Calculated properties

formula & symmetry & method & Fermi-level density of states [per eV per atom] \\
\hline
Al2Sr3Ge4 & C2/m, monoclinic & r²SCAN & 0.019 \\
Zn5NiY6 & Cmmm, orthorhombic & r²SCAN & 0.72 \\
Zn7Co5Mg & Imm2, orthorhombic & r²SCAN & 0.30 \\
Ta2MgB6 & P6/mmm, hexagonal & r²SCAN & 0.15 \\
Os2GdB2 & Fddd, orthorhombic & r²SCAN & 0.29 \\
Au6PtMn2 & C2/m, monoclinic & r²SCAN & 0.29 \\
Cu4Y3Si2 & C2/m, monoclinic & r²SCAN & 0.38 \\
CoTaB2 & Pnma, orthorhombic & r²SCAN & 0.33 \\
AlCu2Zr3 & P4/mmm, tetragonal & r²SCAN & 0.62 \\
Zn2CuSc & Cmcm, orthorhombic & r²SCAN & 0.50 \\
LaPdPtSb2 & P4/nmm & r²SCAN & 0.27 \\
Al3PdRu2 & Cmmm, orthorhombic & r²SCAN & 0.19 \\
Ni4NbP16 & C2/c, monoclinic & r²SCAN & 0.31 \\
AgRh2Si & P4/mmm, tetragonal & r²SCAN & 0.46 \\
Pt4SnGe & C2/c & r²SCAN & 0.19 \\
Al2Ga3Ca3 & Cmcm, orthorhombic & r²SCAN & 0.27 \\